formula & symmetry & theory & result & experiment \\
\hline
tetragonal Fe$_2$PrP$_2$ & I4/mmm & r²SCAN & theoretical density 6.33 g/cm^3; DOS at E$_F$ 0.384 per eV per atom & - \\
orthorhombic Ga$_2$GeO$_5$ & Pnnm & r2SCAN+rVV10 & theoretical density 4.98 g/cm^3; energy relative to competing phases 38 meV atom⁻¹; energy of cohesion 5.06 eV atom⁻¹ & density 4.98 g/cm³ \\
K2NaAlH5 & Cm & r²SCAN & theoretical density 1.66 g/cm^3; energy of cohesion 2.30 eV atom⁻¹ & - \\
orthorhombic MoBe$_2$ZnN$_4$ & Pmn2$_1$ & r²SCAN & theoretical density 4.95 g/cm^3; energy of cohesion 4.93 eV atom⁻¹ & - \\
rhombohedral MnBaSbF & R-3m & GGA-PBE & theoretical density 5.30 g/cm^3; energy of cohesion 4.03 eV atom⁻¹ & - \\
alpha-Mg$_3$Sb$_2$ & - & r²SCAN & theoretical density 4.03 g/cm^3; energy relative to competing phases 22 meV atom⁻¹ & density 3.99 g/cm³ \\
M'-type terbium tantalate & - & GGA-PBE & theoretical density 8.81 g/cm^3; energy relative to competing phases -58 meV atom⁻¹ & - \\
tetragonal BeEuCl$_4$ & I4$_1$/a & r²SCAN & theoretical density 3.67 g/cm^3; energy relative to competing phases 27 meV atom⁻¹; energy of cohesion 4.04 eV atom⁻¹ & - \\
Ruddlesden-Popper PbBa$_2$O$_4$ & - & r²SCAN & theoretical density 7.29 g/cm^3; energy relative to competing phases -23 meV atom⁻¹; energy of cohesion 4.82 eV atom⁻¹ & density 7.34 g/cm³ (tetragonal) \\
Co3Pt2O6(OH)4 & P-1 & r²SCAN & theoretical density 6.83 g/cm^3; energy relative to competing phases 62 meV atom⁻¹; energy of cohesion 4.32 eV atom⁻¹ & - \\
orthorhombic AlSeCl & Pmn2$_1$ & r2SCAN+rVV10 & theoretical density 3.03 g/cm^3; energy relative to competing phases -1 meV atom⁻¹; energy of cohesion 3.96 eV atom⁻¹ & AlSeCl (monoclinic, P21/m): density 2.43 g/cm³ \\
triclinic AuPbF$_8$ & P1 & r²SCAN & theoretical density 6.63 g/cm^3; energy relative to competing phases 24 meV atom⁻¹; energy of cohesion 2.84 eV atom⁻¹ & - \\
rhombohedral Al$_5$Co$_5$Fe$_2$Ti$_2$ & R-3m & r²SCAN & theoretical density 6.47 g/cm^3; energy relative to competing phases 26 meV atom⁻¹; energy of cohesion 4.78 eV atom⁻¹; DOS at E$_F$ 0.14 per eV per atom & - \\
hexagonal Cd$_3$KCs$_2$P$_3$ & P-62m & r²SCAN & theoretical density 4.31 g/cm^3; energy relative to competing phases 26 meV atom⁻¹; energy of cohesion 2.18 eV atom⁻¹ & - \\
Na2TlGa & F-43m & r²SCAN & theoretical density 5.80 g/cm^3; energy relative to competing phases 56 meV atom⁻¹; energy of cohesion 1.89 eV atom⁻¹; DOS at E$_F$ 0.16 per eV per atom & - \\
Ba2ScTaS6 & P-3m1 & r2SCAN+rVV10 & theoretical density 4.73 g/cm^3; energy relative to competing phases 48 meV atom⁻¹; energy of cohesion 5.51 eV atom⁻¹ & - \\
CsNdMgTe3 & Cmcm & GGA-PBE & theoretical density 4.64 g/cm^3; energy relative to competing phases -14 meV atom⁻¹ & - \\
rhombohedral FeS & R3m & r2SCAN+rVV10 & theoretical density 4.51 g/cm^3; energy relative to competing phases 79 meV atom⁻¹; energy of cohesion 4.45 eV atom⁻¹; DOS at E$_F$ 0.06 per eV per atom & FeS (phase not stated): cohesive energy 792 kJ/mol, or 4.1 eV per atom (heats of formation); FeS (troilite, P-62c): density 4.83 g/cm³ (298 K, X-ray cell volume) \\
hexagonal Ti$_6$BAs$_2$ & P-62m & r²SCAN & theoretical density 5.59 g/cm^3; energy relative to competing phases -48 meV atom⁻¹; energy of cohesion 5.33 eV atom⁻¹; DOS at E$_F$ 0.35 per eV per atom & - \\
rhombohedral Nb$_2$Mn$_5$O$_{12}$ & R-3 & PBE+U & theoretical density 4.92 g/cm^3 & - \\
La2Pt2Bi & P4/mbm & GGA-PBE & theoretical density 11.28 g/cm^3; energy of cohesion 5.50 eV atom⁻¹; DOS at E$_F$ 0.56 per eV per atom & - \\
tetragonal Sn$_3$Cu$_{10}$Pd$_5$ & I4mm & r²SCAN & theoretical density 9.82 g/cm^3; energy relative to competing phases 78 meV atom⁻¹; energy of cohesion 4.00 eV atom⁻¹; DOS at E$_F$ 0.29 per eV per atom & - \\
MnFePt2 & I4/mmm & r²SCAN & theoretical density 14.54 g/cm^3; energy relative to competing phases 24 meV atom⁻¹; energy of cohesion 5.34 eV atom⁻¹; DOS at E$_F$ 0.38 per eV per atom & - \\
hexagonal Al$_3$CuSc$_2$ & P6$_3$/mmc & r²SCAN & theoretical density 3.81 g/cm^3; energy relative to competing phases 0 meV atom⁻¹; energy of cohesion 4.30 eV atom⁻¹; DOS at E$_F$ 0.66 per eV per atom & - \\